When a Zr atom (bonded to 5 O at 1.94 to 2.32 Å; 3.4 Å into the amorphous ZrO2 from the electrode's outer plane) in a stack of amorphous ZrO2 film with TiN(001) top and bottom electrodes and 5.2 × 10¹⁴ cm⁻² of extra oxygen is calculated with r²SCAN ΔSCF (remark: atoms' shifts narrowly missed their lab check; one small model of the interface; a final state screened by an electron from the metal, up to 1 eV under the poorly screened one; the shift's zero is unsure by a few tenths of an eV), the core-level shift (CLS) of Zr 3d from its mean binding energy in amorphous ZrO2 between 3 and 5.5 Å from the metal is -0.06 eV.
When a Zr atom (bonded to 7 O at 2.03 to 2.36 Å; 3.0 Å into the amorphous Hf0.5Zr0.5O2 from the SiO2/Hf0.5Zr0.5O2 interface nearest the channel's lower face) in a stack of Hf0.5Zr0.5O2/SiO2 bilayer on (001) silicon is calculated with PBEsol ΔSCF on HSE06 geometries (remark: atoms' shifts narrowly missed their lab check; one small model of the interface; a final state kept from drawing electrons into an empty level), the Zr 3d CLS vs. mean BE inside a-Hf0.5Zr0.5O2 is 0.25 eV, the Zr 3d XPS shift (initial-state part, referenced to the average peak position inside the amorphous Hf0.5Zr0.5O2 film) is 0.32 eV and the electronic relaxation contribution to the Zr 3d BE shift from the average over interior zirconium atoms of the amorphous Hf0.5Zr0.5O2 is -0.07 eV.
When Ru on Zr's site in monoclinic ZrO2 (space group P21/c) (charge -2, atom: Zr with 7 O at 1.97 to 2.29 Å, 3.9 Å from the defect) is calculated with PBEsol ΔSCF on r²SCAN geometries (remark: such values missed their lab check, which had only other elements), the Zr 3d XPS chemical shift relative to the defect-free host is -0.93 eV.
When a Zr atom (bonded to 6 O at 1.97 to 2.38 Å; 2.8 Å into the amorphous ZrO2 from the interface) in a stack of amorphous ZrO2 on an amorphous SiO2 substrate is calculated with PBEsol ΔSCF on HSE06 geometries (remark: atoms' shifts narrowly missed their lab check; one small model of the interface), the Zr 3d CLS vs. mean BE inside a-ZrO2 is 0.18 eV, the Zr 3d XPS shift (initial-state part, referenced to the average peak position inside the amorphous ZrO2 film) is 0.15 eV and the electronic relaxation contribution to the Zr 3d BE shift from the average over interior zirconium atoms of the amorphous ZrO2 is 0.03 eV.